Crystal	System	Method	Remark	Desorption energy (E_des) of the etch product [eV]
CoCl2(10-14)	reaction Co(THF)* + 2 Cl* → Co vacancy + CoCl2(THF)(g) at a top Co atom (originally bonded to 5 Cl), 1.49 nm² cell	HSE06-D3(BJ)//r2SCAN+rVV10	not checked against measurements	2.96
α-AlF₃(01-12) with one extra AlF₃ formula unit	reaction Al(acac)* + 2 F* → AlF2(acac)(g) at the added Al atom (originally bonded to 5 F), 1.92 nm² cell	RPBE//r2SCAN+rVV10	not checked against measurements; a state may be metastable	0.41